Simulation summary

Within HSE06 ΔSCF on r2SCAN+rVV10 geometries, an In atom (in C5H8InO3; bonded to 3 O, and to 2 O of the surface) of the adsorbed product of the step O-In(acac)2* + H2O → O-In(OH)(acac)* + Hacac (earlier: In(acac)3 binds at O-H and loses acac as Hacac) on amorphous InGaZnO4 with 6.9 OH per nm² (coverage 0.86 per nm²) (remark: not checked against measurements; one small patch, and a learned potential made the glass; the surface is metastable, as it has a lower form; the product may have lower forms) is found to have a core-level In 3d5/2 binding-energy shift (relative to In bonded to 6 O in gaseous In(acac)3) of -0.10 eV.